According to HSE06 on r2SCAN+rVV10 geometries, an unsupported 3-cation-layer HfO₂ (001) slab cleaved from the tetragonal P42/nmc phase (clean slab with symmetry constraints, indexed to a 3.6 × 3.6 × 5.2 Å bulk cell) (remark: not checked against measurements; keeps its phase only while its symmetry is held) has a γ_surf (mean of both faces) of 1.29 J m-2, a total energy relative to the bulk m-phase (P21/c) of 835.9 meV per cation and an abs(E_vac(top face) − E_vac(bottom face)) of 0.00 eV.
At the ωB97M-V/SMD//B3LYP-D4 with no outer waters level, the conversion of [Si(OH)₄] to [Si(C₄H₄O₅)(OH)₂(H₂O)] in water with uptake of C₄H₆O₅ and release of H₂O (ligand, in any protonation state: L-malate) (remark: not checked against measurements, and ωB97M-V/SMD's mean absolute error on binding constants is 8.1 log units) shows a common logarithm of the reaction equilibrium constant at 25 °C of -4.3 and a standard reaction Gibbs energy at 25 °C of 24.3 kJ mol⁻¹.
According to DFT (LDA), parallel bilayer WS₂ on the sliding pathway with initial state AbA BcB and final state AbA CaC (P_⊥ = 2 GPa, sites bottom → top, anions uppercase) (remark: not checked against measurements) has a shear domain-wall energy per unit length in the FK model of 1.464 eV/nm, an E_DW (tensile wall, FK model) of 2.319 eV/nm and a tensile DW width (FK model) of 4.66 nm.
At the rev-vdW-DF2 level, the reaction OCHC(O)O* → OC(O)CO* + H* on Cu(111) shows a r(C···H) of the scissile bond in the transition structure of 1.59 Å, a magnitude of the TS imaginary frequency with the slab atoms held fixed of 733 1/cm, a transition-state net Bader charge of the adsorbate of -0.83 e and a zero-point vibrational energy correction to the forward reaction barrier of -0.20 eV.
According to r2SCAN ΔSCF on r2SCAN+rVV10 geometries, a Hf atom (in C6H20Hf2N3O3; bonded to 3 O, and to 2 O of the surface) of the adsorbed product of the step Hf-O-H* + Hf(NMe2)4 → Hf-O-Hf(NMe2)3* + HNMe2 (earlier: HfCl4 binds at O-H and loses Cl as HCl, then H2O replaces the grafted group's Cl with OH, releasing HCl (three times)) on SiO₂(101) (α-cristobalite, single SiOH: 4.9 nm⁻²) (surface coverage 0.61 nm⁻²) (remark: not checked against measurements; the product may have lower forms; less sure, as electrons probably drifted into a level that the hole pulls down; less sure for a transition metal in a compound) has a shift of the Hf 4f7/2 core-electron binding energy (CEBE) from that of Hf bonded to 4 N in an isolated Hf(NMe2)4 molecule of 2.24 eV and a final-state (screening) part of the Hf 4f7/2 shift (relative to Hf bonded to 4 N in gaseous Hf(NMe2)4) of -0.03 eV.
At the r2SCAN+rVV10 level, HNEt2 adsorbed on bare Ru(0001) (associative (non-dissociative) adsorption at 0.99 nm⁻²) shows a surface preparation energy (distortion to the adsorption geometry) of 0.06 eV, an E(adsorbate in adsorbed geometry) − E(relaxed free adsorbate) of 0.15 eV, an E_int between the deformed adsorbate and surface of -1.86 eV and an E_ads,nl (nonlocal dispersion part of the adsorption energy) of -0.55 eV.
At the DFT (r2SCAN) level, an In atom (neighbours O at 2.05, 2.11, 2.16 and 2.28 Å; H at 1.88 Å; nearest metal In at 3.10 Å; 1.88 Å from the defect) at an O vacancy holding one H (charge +1; as H on metal; the missing O was bonded to 4 In; nearest metals In at 2.2 Å, In at 2.2 Å, In at 2.4 Å, In at 2.6 Å and In at 3.6 Å) in amorphous In₂O₃ (a-In₂O₃) (remark: such values missed their lab check, which had only other elements; a learned potential made the glass; includes a lasting rearrangement of the glass) shows a ¹¹⁵In NQCC (C_Q) of -195 MHz and a quadrupolar asymmetry parameter η_Q of 0.47.
According to HSE06 on r2SCAN geometries, an ordered substitutional alloy with C occupying 1/8 of the N sites in AlN (aluminium nitride) (space group P6₃mc, no. 186) (wurtzite structure, neutral Al8N7C cell of symmetry Cm, in tension along [0001], other stresses relaxed) (remark: not checked against measurements; a rough estimate, from a coarse k-mesh; the functionals may not fail in the same way; the cell distorts with no load, and only one orientation of that was followed; earlier instabilities weren't tested) has an ideal tensile strength estimated at the r2SCAN peak strain of 10.6 GPa.
According to HISS, Rh at an interstitial site (Rhᵢ) in 4H-carborundum (N↑ − N↓ equivalent to 1 μB at q = +2 and 2 μB at q = +1) (remark: the spin is unsure; such values missed their lab check) has a Franck–Condon relaxation energy in charge state +2 after a vertical transition from charge state +1 of 0.51 eV, a Huang–Rhys factor in charge state +2, starting from the geometry of charge state +1 of 9.0, an effective harmonic phonon energy of the q = +2 potential energy curve in the +2/+1 configuration coordinate diagram of 51 meV, a Franck–Condon relaxation energy in charge state +1 after a vertical transition from charge state +2 of 0.47 eV, a Huang–Rhys factor in charge state +1, starting from the geometry of charge state +2 of 8.8 and an effective harmonic phonon energy of the q = +1 potential energy curve in the +2/+1 configuration coordinate diagram of 48 meV.
According to r2SCAN+rVV10, HfCl4 adsorbed on a full inhibitor layer of aniline (bound by aniline + OH* → C6H6N* + H2O; 3.8 per nm²) on disordered RuO₂ layer on Ru(0001), with 3.8 OH per nm² (a model of ruthenium's native oxide) (1.57 nm² surface unit cell) (remark: not checked against measurements; one patch of a glass that a learned potential made) has a non-dissociative adsorption energy (negative if bound) of -0.53 eV.
At the r2SCAN-D4//ωB97X-D3(BJ) level, the gas-phase dissociative electron attachment e⁻ + WF5(OiPr) → WF4(OiPr) + F⁻ (remark: not checked against measurements) shows a 0 K thermochemical threshold energy of 2.04 eV.
At the B2GP-PLYP-D3(BJ)//ωB97X-D3(BJ) level, gas-phase WO₂H₂ fragmenting into W(O)H₂ and atomic oxygen (remark: not checked against measurements) shows a bond cleavage energy at 0 K of 7.71 eV.
At the DD-RSH-CAM level, a substitutional B impurity at the O site (BO) in cubic scandium sesquioxide (remark: an unsure finite-size correction; the host's gap may be too wide) shows a (5+/4+) level relative to the valence band maximum of 3.80 eV and a (5+/4+) level's depth below the conduction band minimum of 3.48 eV.
According to rev-vdW-DF2, the band of the rock of CH3 bonded to Si (the highest in wavenumber of 3 such; 3 modes per cell) at the reacting site after the step Si-H* + SiMe3(NMe2) → Si-SiMe3* + HNMe2 on Si(111) with a full monolayer of H in on-top sites (1.2 nm² supercell) (remark: not checked against measurements; the product may have lower forms) has an IR intensity per cell with the field normal to the surface of 62 km/mol.
According to DD-r2SCAN, a substitutional Se impurity at the N site (SeN) in β-trisilicon tetranitride (at the N site with 3 Si neighbors (average distance 1.73 Å), spin moment 1 μB in the +2 charge state and 0 μB in the +1 charge state, with the +1 charge state in a metastable structure) has a mass-weighted displacement ΔQ between charge states +2 and +1 of 1.23 amu^½ Å and a peak atomic displacement for the +2/+1 charge-state pair of 0.16 Å.
According to DFT (r2SCAN), CaAg (space group Cmcm) (r2SCAN structure, axes a < c < b) has a G/A (ballistic) across (111) of 0.577 ×10¹⁵ S/m².